formula  system  functional  remark  result
monoclinic HfO2  interstitial fluorine (F_i), in its lowest form at each charge  HSE06 hybrid DFT  not checked against measurements  lowest principal elastic dipole moment at charge -1 and EF = Ev (positive sign: defect expands the lattice) 1.7 eV; intermediate principal value of the elastic dipole tensor (positive = expansive) for charge state -1, Fermi level at the VBM 3.5 eV; most positive principal value of the elastic dipole tensor for charge state -1, Fermi level pinned at the VBM (positive for an expansive defect) 6.2 eV
4H-SiC  cadmium at the silicon position (Cd_Si), in its lowest form at each charge  r2SCAN meta-GGA  not checked against measurements  lowest principal elastic dipole moment at charge -2 and EF = Ev (positive sign: defect expands the lattice) 13.6 eV; intermediate principal value of the elastic dipole tensor (positive = expansive) for charge state -2, Fermi level at the VBM 13.6 eV; most positive principal value of the elastic dipole tensor for charge state -2, Fermi level pinned at the VBM (positive for an expansive defect) 22.4 eV